thermal ALD of Rh on Rh(111) from Rh(CH2CHCH2)3, then H2O, doses: 10 Pa for 2 s then 100 Pa for 10 s, with 5 s purges; a mean-field microkinetic model on optB88-vdW//rev-vdW-DF2 (worse than guessing on published processes) (remark: this model missed its lab check; the model has no sink for the precursor's carbon, so any that stays limits growth; no growth of Rh, with solid C favoured; that may be false, as this functional puts deposition too far uphill); net Rh growth per cycle (100 °C): 0.00 atoms/nm²; net Rh growth per cycle (200 °C): 0.013 atoms/nm²
RhSi thermal ALD with sequential [RhCl(CO)2]2 and Si2H6 pulses on Si-terminated RhSi(011) (MnP-type cell with b < a < c), doses: 10 Pa for 2 s then 100 Pa for 10 s, with 5 s purges; a mean-field microkinetic model on rev-vdW-DF2 (worse than guessing on published processes) (remark: this model missed its lab check; growth from the precursor alone may be false; the model has no sink for the precursor's carbon, so any that stays limits growth; some by-products' volatility is assumed; saturation is unsure, as dense layers rebuild the surface; no growth of RhSi, with solid SiO2 favoured; that may be false, as this functional puts deposition too far uphill); net Rh growth per cycle (100 °C): 0.00 atoms/nm²; net Si growth per cycle (100 °C): 0.00 atoms/nm²